First-principles data

Compound  Symmetry  Case  Method  Remark  Result
amorphous indium gallium zinc oxide with an atomic ratio of In:Ga:Zn = 2:1:3  -  Zn atom (neighbours O at 1.91, 1.92 and 2.09 Å; H at 1.67 Å; nearest metal Zn at 2.69 Å; 1.67 Å from the defect) at interstitial H (charge -1; as H on metal; nearest metals Zn at 1.7 Å, Zn at 1.7 Å, Zn at 2.5 Å, Zn at 2.7 Å and In at 3.0 Å)  HSE06 on r2SCAN geometries  such values missed their lab check; a learned potential made the glass; usually not the lowest form at this charge; includes a lasting rearrangement of the glass; the sign means little, as η is near 1  QCC C_Q for Zn-67 -25.8 MHz; EFG tensor asymmetry 0.93
diamond-cubic Ge  Fd-3m  substitutional Ag atom, at the measured lattice, charge -2, spin 1/2, about Cs symmetry, nucleus: Ge with 4 Ge at 2.45 to 2.46 Å, 6.09 Å from the atom with the most spin, mean of 2 alike  r2SCAN on HSE06 geometries  probably depends on the cell's size; sensitive to the k-mesh  Voronoi spin population of the atom 0.033 electrons
amorphous gallium-zinc oxide (1:2 Ga:Zn)  -  Ga atom (bonded to 4 O; 3.51 Å from the defect) at interstitial H (charge -1; as a hydroxyl; nearest metals Zn at 2.4 Å, Zn at 2.4 Å, Zn at 2.4 Å, Zn at 2.7 Å and Ga at 2.9 Å)  LAK on r2SCAN geometries  such values missed their lab check; a learned potential made the glass; it may ionize in a larger cell; metals trap two of the electrons, and in HSE06 such forms are almost never as stable as charge +1; includes a lasting rearrangement of the glass  ⁷¹Ga C_Q 15.6 MHz
single V atom on unsupported 1H-phase WSe<sub>2</sub> monolayer with a W vacancy and three of the Se atoms bonded to it also missing, cut from the upper face  -  at the site where it settles coming from above, 77 atoms per repeat unit of the sheet  HSE06+rVV10 on r2SCAN+rVV10 geometries  -  HOMO energy relative to the vacuum level on the atom's side -5.56 eV; absolute LUMO level on the vacuum scale, atom side -4.77 eV
manganese substituting for aluminum at the coincidence interface between Al-terminated θ-CuAl<sub>2</sub>(001) and TiN(001)  -  one solute per 0.72 nm² of interface, lattice-matched at 1:4 surface cells with a 0° twist, mismatch strain of 0.3% and 0.3% taken up by TiN  RPBE  the same calculation in r2SCAN missed its lab check; an idealized interface, with no sites tried inside the TiN  Rice-Wang change in work of separation per solute atom, solute on the CuAl<sub>2</sub> fracture surface (negative if embrittling) 0.20 eV
gas-phase ion-pair formation e⁻ + GeH3(hmds) → GeH3⁻ + hmds⁺ (rearranged) + e⁻  -  hmds: bis(trimethylsilyl)amido  PBE0-D3(BJ)//ωB97X-D3(BJ)  not checked against measurements  reaction threshold energy from thermochemistry at 0 K 7.70 eV
InGaZnO<sub>4</sub> (amorphous, quench rate = 270 K/ps)  -  O atom (bonded to 2 Ga and 1 Zn; 2.90 Å from the defect) at an O vacancy with one H 2.1 Å away (charge -1; as H on metal; the missing O was bonded to 1 Ga and 3 Zn; the metals nearest to the vacant site are Ga at 1.7 Å, Zn at 1.8 Å, Zn at 2.0 Å, Zn at 2.6 Å and Zn at 2.7 Å)  HSE06 on r2SCAN geometries  such values missed their lab check; a learned potential made the glass; it may ionize in a larger cell; metals trap two of the electrons, and in HSE06 such forms are almost never as stable as charge +1; includes a lasting rearrangement of the glass  electric quadrupole coupling constant C_Q of the O-17 nucleus 5.15 MHz
substitutional carbon (C_O) with additional hydrogen near the a-SiO<sub>2</sub>/a-InGaZnO<sub>4</sub> heterointerface  -  at a depth of 2.2 Å in amorphous InGaZnO<sub>4</sub> from interface 2  HSE06  one site in one model; one charge is only metastable; the glass itself may hold the carrier; includes a wider rearrangement of the stack; an unsure charge correction; this method missed its lab check  ε(+3/+2) − E<sub>VBM</sub>, a-InGaZnO<sub>4</sub> 3.27 eV
amorphous indium gallium zinc oxide with an atomic ratio of In:Ga:Zn = 10:1:1  -  H atom (neighbours In at 1.84 Å (which has 4 O), In at 2.31 Å (5 O); nearest O at 2.52 and 2.80 Å) at an O vacancy holding two H (charge 0; as two H on metals; the missing O was bonded to 2 In and 1 Ga; nearest metals In at 1.8 Å, In at 2.1 Å, Ga at 2.9 Å, In at 3.2 Å and In at 3.5 Å)  LAK on r2SCAN geometries  such values missed their lab check, which had only other elements; a learned potential made the glass  nuclear quadrupole coupling constant C_Q of ²H 0.039 MHz; EFG tensor asymmetry 0.42
HfF<sub>4</sub>(100) carrying one additional HfF<sub>4</sub> formula unit  -  ligand transfer F* + Hhfac → hfac* + HF, which hands hfac to the added Hf atom (originally bonded to 6 F), 1.52 nm^2 surface supercell  ωB97M-V//r2SCAN+rVV10  not checked against measurements  energy of the deepest well located, relative to the separated reactants -1.53 eV
monoclinic WO<sub>3</sub>  P2<sub>1</sub>/c  As atom occupying an O lattice site, 4e Wyckoff site, 2 W neighbours, mean distance 1.91 Å  r2SCAN  -  nearest-neighbour As–O distance, charge state +7 1.80 Å; off-center displacement of As (charge state +7) 2.11 Å
initially bare Pd(111), after adsorbing 1.3 Cl per nm²  -  reaction Cl(g) → Cl(surface), 0.79 nm² cell  rev-vdW-DF2//r2SCAN+rVV10  r2SCAN+rVV10 missed its lab check; its electronic state is in doubt; r2SCAN+rVV10's magnetism here may be an artefact  mean ΔE<sub>rxn</sub> from zero up to this coverage -3.26 eV